First-principles data

Within RPBE//rev-vdW-DF2, the CH3Cl* → CH3* + Cl* step on the Al-terminated γ-TiAl(110) slab (remark: not checked against measurements) is found to have a reaction energy with each species adsorbed separately of -1.20 eV.
Within rev-vdW-DF2, splitting of CNC(CH3)(O)NC* into co-products CH3C(O)NC* and CN* on the (111) face of rhodium (remark: not checked against measurements) is found to have a reaction energy with each species adsorbed separately of -0.79 eV.
Within HSE06-D3(BJ)//r²SCAN+rVV10 with a ωB97M-V cluster correction, the reaction H(g) + H* → H2(g) (abstraction by a radical) at a surface Ge atom next to Ge on (2×1) phase of H-covered Si(001) (cell cross-section 2.36 nm² parallel to the surface) (remark: not checked against measurements) is found to have an energy of the separated products relative to the separated reactants of -1.41 eV, a pre-desorption reaction energy, from separated reactants to adsorbed products of -1.44 eV and an energy required to desorb the gaseous product of 0.03 eV.
Within rev-vdW-DF2//r²SCAN+rVV10, the reaction Ru(EtCp)2 → C14H17Ru* + H* (by C-H scission; Ru(EtCp)2 = bis(ethylcyclopentadienyl)ruthenium) at a full inhibitor layer of butanethiol (bound by BuSH → C4H9S* + ½ H2; 6.1 per nm²), less one molecule per cell, on clean (0001) facet of Co (cell footprint 1.47 nm²) (remark: not checked against measurements) is found to have a final-state energy with products adsorbed, relative to reactants at infinite separation of 0.96 eV.
Within rev-vdW-DF2//r²SCAN+rVV10, the reaction MoOCl4 → MoOCl3* + Cl* on clean TiN(100) (cell footprint 1.16 nm²) (remark: not checked against measurements; other bonds change too) is found to have a final-state energy with products adsorbed, relative to reactants at infinite separation of -5.38 eV.
The reaction [C2H3O2]* + Ru(tmm)(CO)3 → [C2H3O2]Ru(tmm)(CO)2* + CO (Ru(tmm)(CO)3 = tricarbonyl(trimethylenemethane)ruthenium) at a full inhibitor layer of acetic acid (bound by AcOH → C2H3O2* + H*; 3.2 per nm²), less one molecule per cell, on bare (001) face of TiSi2 in the C54 structure (Strukturbericht notation) (cell footprint 1.57 nm²) was studied in rev-vdW-DF2//r²SCAN+rVV10 (remark: not checked against measurements; the slab has a lower form), where its final-state energy with products adsorbed, relative to reactants at infinite separation equals 0.54 eV and its reaction energy between isolated reactants and isolated products equals 0.48 eV.
The reaction N-H* + N-Hf(NMe2)3* → (N)2Hf(NMe2)2* + HNMe2 (later ligand exchange; following N-H* + Hf(NMe2)4 → N-Hf(NMe2)3* + HNMe2; the grafted Hf is bonded to one NH and one NH2 of the surface) on β-Si3N4(0001) substrate with reactive-site densities of 6.0 NH2/nm² and 6.0 NH/nm² (cell cross-section 1.50 nm² parallel to the surface) was studied in RPBE//r²SCAN+rVV10 (remark: not checked against measurements), where its ΔE_rxn (separated products) equals -0.06 eV, its energy change of reaction to the separated products at the most favorable site identified equals -0.48 eV, its reaction energy to the adsorbed products, before desorption equals 0.15 eV and its energy required to desorb the gaseous product equals -0.21 eV.
SiH3Br* dissociation to SiH2Br* + H* at the (111) surface of molybdenum was studied in optB88-vdW//rev-vdW-DF2 (remark: not checked against measurements), where its reaction energy with each species adsorbed separately equals -0.70 eV.
the reaction Pt(MeCp)(CH3)3* + H* → Pt(CH3)3* + MeCpH* on Si-terminated PtSi(011) (axes b < a < c) (MeCpH: 1-methylcyclopentadiene) was studied in r²SCAN+rVV10//rev-vdW-DF2 (remark: this method puts whole depositions too far uphill), where its reaction energy with each species adsorbed separately equals -2.29 eV.
the splitting of an adsorbed C2H2 molecule into 2 CH adspecies on Al/Sc-terminated Al3Sc(111) was studied in rev-vdW-DF2 (remark: not checked against measurements), where its reaction energy with each species adsorbed separately equals 0.45 eV.
Within r²SCAN on r²SCAN+rVV10 geometries, the reaction Si-O + H2O → Si-OH + H-O of one molecule with one Si-O bond in Si2N2O in non-crystalline form (lowest-lying among such bonds considered) (remark: the same calculation in r2SCAN+rVV10 missed its lab check on reaction energies; a learned potential made the glass) is found to have a reaction energy relative to the gas-phase molecule and the pristine glass (negative = exothermic) of -0.66 eV.
the reaction H2O* + Br* → HBr* + OH* on Mo/N-terminated β-Mo2N(001) was studied in RPBE//rev-vdW-DF2 (remark: not checked against measurements), where its reaction energy with each species adsorbed separately equals 1.47 eV.
Ta(NH)Cl3* → Ta(NH)Cl2* + Cl* on the N-terminated ε-TaN(10-11) surface was studied in RPBE//rev-vdW-DF2 (remark: this method puts whole depositions too far uphill), where its reaction energy with each species adsorbed separately equals -0.84 eV.
the reaction Co(CH3C(O)CHC(CH2)O)(acac)* → Co(acac)* + CH3C(O)CHC(CH2)O* on Si-terminated CoSi2(111) (acac: acetylacetonate) was studied in rev-vdW-DF2 (remark: this method puts whole depositions too far uphill), where its reaction energy with each species adsorbed separately equals -0.84 eV.
Within r²SCAN+rVV10//rev-vdW-DF2, the decomposition of the SiO adsorbate to O and Si adatoms on ruthenium (0001) (remark: not checked against measurements) is found to have a reaction energy with each species adsorbed separately of -0.49 eV.
Within rev-vdW-DF2//r²SCAN+rVV10, the reaction Hf(NMe2)4 → C8H23HfN4* + H* (by C-H scission; Hf(NMe2)4 = tetrakis(dimethylamido)hafnium) at a full inhibitor layer of thiophene (bound by thiophene → C4H3S* + ½ H2; 4.7 per nm²), less one molecule per cell, on bare Cu(111) (1.48 nm² cell) (remark: not checked against measurements; a product has no bond to the surface, and might desorb) is found to have a final-state energy with products adsorbed, relative to reactants at infinite separation of 0.19 eV.
The reaction [C2H3O2]* + AlMe3 → Me* + [C2H3O2]AlMe2* (AlMe3 = trimethylaluminium) at a full inhibitor layer of acetic acid (bound by AcOH + OH* → C2H3O2* + H2O; 5.4 per nm²) on a-Al2O3 (7.2 OH/nm²) (cell footprint 1.11 nm²) was studied in HSE06-D3(BJ)//r²SCAN+rVV10 (remark: not checked against measurements; one patch of a glass that a learned potential made; the reference layer relaxed to a lower form; the slab has a lower form), where its final-state energy with products adsorbed, relative to reactants at infinite separation equals 0.28 eV.
Rh(PF3)4(a) → Rh(PF3)3(a) + PF3(a), RhAl(110), Al/Rh termination was studied in RPBE//rev-vdW-DF2 (remark: this method puts whole depositions too far uphill), where its reaction energy with each species adsorbed separately equals -2.27 eV.
Within optB88-vdW//rev-vdW-DF2, dissociation of adsorbed SiF2CH3 into SiFCH3* and F* on Si-terminated TaSi2(10-12) (remark: not checked against measurements) is found to have a reaction energy with each species adsorbed separately of 0.34 eV.
The etch step *WO2 + *F → WO2F(g) (the W is an adatom, and takes F from the terrace) on W(110) with 3.5×10¹⁴ F/cm² on its terrace (simulation cell with a 1.13 nm² cross-section parallel to the surface) was studied in RPBE//r²SCAN+rVV10 (remark: not checked against measurements), where its reaction energy to the adsorbed products, before desorption equals -0.28 eV.
The reaction Si-Si + NH3 → Si-NH2 + H-Si of one molecule with one Si-Si bond in amorphous Si44O66 (SiOₓ, x = 1.5) (at one representative 2.29 Å bond, attacked Si coordinated to 2 O and 2 Si, leaving Si coordinated to 1 O and 3 Si at 101°, 104° and 110° to that bond) was studied in r²SCAN on r²SCAN+rVV10 geometries (remark: the same calculation in r2SCAN+rVV10 missed its lab check on reaction energies; the glass is a bond-switching model), where its reaction energy relative to the gas-phase molecule and the pristine glass (negative = exothermic) equals 0.88 eV.
Within r²SCAN+rVV10//rev-vdW-DF2, the step NbBr5* + H* → NbBr4* + HBr* on NbSi2(10-12) with Si termination (remark: this method puts whole depositions too far uphill) is found to have a reaction energy with each species adsorbed separately of 0.86 eV.
CoH(PF3)2(a) → CoH(PF3)(a) + PF3(a), CoAl(110), Al/Co termination was studied in r²SCAN+rVV10//rev-vdW-DF2 (remark: this method puts whole depositions too far uphill; a ligand is bound by another atom than usual; the energy of spin polarization is rev-vdW-DF2's; the program warned about an electronic state; the slab's lower magnetic state isn't used), where its reaction energy with each species adsorbed separately equals -0.73 eV.
Within optB88-vdW//r²SCAN+rVV10, the reaction O-[C5H15N2Si]* + Hf(NMe2)4 → O-Hf(NMe2)3* + [C5H15N2Si]NMe2 (Hf(NMe2)4 = tetrakis(dimethylamido)hafnium) at a full inhibitor layer of tris(dimethylamino)(methyl)silane (bound by SiMe(NMe2)3 + H* → SiC5H15N2* + C2H7N; 1.4 per nm²) on amorphous SiO2 with 4.1 OH per nm² (1.45 nm² cell) (remark: not checked against measurements; one patch of a glass that a learned potential made; the separated products may be too high; the slab has a lower form) is found to have a reaction energy between isolated reactants and isolated products of -0.18 eV.
HCOOH* + Cl* → HCOO* + HCl* on Ni(111) was studied in RPBE//rev-vdW-DF2 (remark: not checked against measurements), where its reaction energy with each species adsorbed separately equals 0.90 eV.
Within RPBE//rev-vdW-DF2, Cl transfer to the surface, SiClOC(CH3)(CHC(CH3)(O))* → SiOC(CH3)(CHC(CH3)(O))* + Cl*, on Co/Si-terminated CoSi(100) (remark: not checked against measurements) is found to have a reaction energy with each species adsorbed separately of 0.12 eV.
Within rev-vdW-DF2 on r²SCAN+rVV10 geometries, the reaction Hf-O + CH3OH → Hf-OCH3 + H-O of one molecule with one Hf-O bond in amorphous HfO2 (at one 2.2 Å bond picked as typical, with the attacked Hf bonded to 8 O, and the leaving O to 3 Hf at angles of 103° and 144° to the bond) (remark: the same calculation in r2SCAN+rVV10 missed its lab check on reaction energies; a learned potential made the glass; other bonds change too; the search is unsure in glasses with a metal; the attacked bond doesn't fully break) is found to have a reaction energy relative to the gas-phase molecule and the pristine glass (negative = exothermic) of 3.48 eV.
the elementary step CO2* → CO* + O* on the Si-terminated (011) surface of IrSi (axes b < a < c) was studied in RPBE//rev-vdW-DF2 (remark: not checked against measurements), where its reaction energy with each species adsorbed separately equals 0.39 eV.
the reaction CH2CH(O)CHCH* + O* → CH2CH(O)CHC* + OH* on Ir(111) was studied in optB88-vdW//rev-vdW-DF2 (remark: not checked against measurements), where its reaction energy with each species adsorbed separately equals -0.11 eV.
The reaction O-H* + MoO2(acac)2 → O-MoO(OH)(acac)2* (MoO2(acac)2 = bis(acetylacetonato)dioxomolybdenum) on amorphous TiO2 with 4.1 OH per nm² (1.46 nm² cell) was studied in HSE06-D3(BJ)//r²SCAN+rVV10 (remark: not checked against measurements; one patch of a glass that a learned potential made), where its final-state energy with products adsorbed, relative to reactants at infinite separation equals -1.24 eV.
Within r²SCAN+rVV10//rev-vdW-DF2, the elementary step SiF3N(CH3)2* + * → N(CH3)2* + SiF3* on Si-terminated Mo3Si(110) (remark: not checked against measurements) is found to have a reaction energy with each species adsorbed separately of -0.29 eV.
Within r²SCAN+rVV10//rev-vdW-DF2, the reaction AlH(acac)* → Al(acac)* + H* on Al-terminated θ-CuAl2(001) (acac: acetylacetonate) (remark: this method puts whole depositions too far uphill; the surface itself rearranges) is found to have a reaction energy with each species adsorbed separately of 0.81 eV.